Calculated properties

Formula; Space group; Method; Result
La2CaF8; C2/m; r2SCAN; "field gradient Vzz (Ca) -2.43 ×10²¹ V/m²; field gradient's asymmetry (Ca) 0.81; quadrupole coupling size (Ca) 2.39 MHz; highest NQR line (Ca) 0.477 MHz; field gradient Vzz (La) 8.17 ×10²¹ V/m²; field gradient's asymmetry (La) 0.22"
PbKCs2F8; P2/m; r²SCAN shifted to the HSE06 gap; "refractive index at long wavelengths 1.48; electronic permittivity 2.20; refractive index at 589 nm 1.50; birefringence at long wavelengths 0.111; birefringence at 589 nm 0.131; Abbe number 37"
Pb2LiBr6; Pnnm; r²SCAN+rVV10; states at Fermi level with spin-orbit coupling 0.64 per eV per atom
TiInCuS4; Imma; r2SCAN; "quadrupole coupling size (In) 148 MHz; highest NQR line (In) 24.7 MHz; field gradient Vzz (Ti) 0.85 ×10²¹ V/m²; field gradient's asymmetry (Ti) 0.27; quadrupole coupling size (Ti) 5.08 MHz; highest NQR line (Ti) 1.08 MHz"